Computed values

compound & case & functional & remark & conduction band minimum below the vacuum level [eV] \\
\hline
SnAt$_2$ & free-standing 2D crystal, bilayer, 180° twist, At on top of Sn & sX-LDA & - & 4.19 \\
SiS$_2$ & free-standing 2D crystal, bilayer, 180° twist, S on top of S & HSE12s & - & 4.87 \\
PbZnSeTe & sheet, two layers, turned 180°, Se over Zn & HSE06+D3 & doubtful & 4.24 \\
CdBr2 & sheet & LDA & - & 4.01 \\
NiO$_2$ & free-standing 2D crystal, parallel-stacked bilayer, O on top of Ni & TASK & - & 6.95 \\
ZrSeHI & free-standing 2D crystal, parallel-stacked bilayer, Se on top of Zr & r2SCAN+D3(BJ) & doubtful & 2.63 \\
PbAt$_2$ & free-standing 2D crystal, bilayer, 180° twist, At on top of Pb & PBEsol+SOC & - & 4.35 \\
HfSSe & free-standing 2D crystal, parallel-stacked bilayer, Se on top of Hf & LDA & doubtful & 5.35 \\